LaNd2SnO in P4/mmm, No. 123, biaxial ε∥ = +1%, (001) plane
functional: HSE
volume: 25.0 Å3/atom